DFT-HSE06 predicts that hexagonal TaNi₅ in P-62m, No. 189 ([0001] axis strained uniaxially by -3%) (remark: without LO-TO splitting) has an ω_max(Γ) of 322 1/cm. DFT-r2SCAN gives trigonal BaLa₂Se₃ in P-3m1, No. 164 ([11-20], [0001] shear strain component = +2.4%) a calculated energy band gap of 0.00 eV. DFT-HSE06 predicts that tetragonal SrLa₂S₂F₄ in I4/mmm, No. 139 has a calculated energy band gap of 2.71 eV. DFT-PBEsol predicts that tetragonal LaCo₂SnSi in I4mm, No. 107 (remark: without LO-TO splitting) has an ω_max(Γ) of 390 1/cm. DFT-PBEsol predicts that PbCd2SeTe2 in Cm (-0.75% uniaxial strain along [010]) (remark: without LO-TO splitting) has an ω_max(Γ) of 181 1/cm. PET-MAD-S 1.6 (machine-learned potential) predicts that Mg5PdIn in P4/mmm has a Hill shear modulus of 26.35 GPa, a Hill Young's modulus EH of 67.19 GPa, a C11 of 85.89 GPa, a C12 of 27.98 GPa, a C13 of 38.07 GPa and a C33 of 68.68 GPa. DFT-PBEsol gives trigonal Sr₂Zn₃ in P-3m1, No. 164 a resistivity ρ at 300 K of 28.1 μΩ-cm. DFT-r2SCAN predicts that Al2PSb in R3m has a lowest optical-branch frequency at the BZ center (negative for an imaginary mode) of 47.39 1/cm. SevenNet-l3i5 (machine-learned potential) gives orthorhombic Cu₂CdSiSe₄ in Pmn2₁, No. 31 ([010] axis strained uniaxially by +1%) a lowest optical-branch frequency at the BZ center (negative for an imaginary mode) of 40.02 1/cm. rMS-RPBEl predicts that PdNi2Zn in P4/mmm has an enthalpy of formation of -0.17 eV per atom. DFT-HSE06 predicts that cubic LaAlF₆ in Fm-3m, No. 225 has a cell volume per atom of 17.7 Å3/atom. SG4 predicts that Cd2SeTe in P3m1 has an enthalpy of formation of -0.42 eV per atom.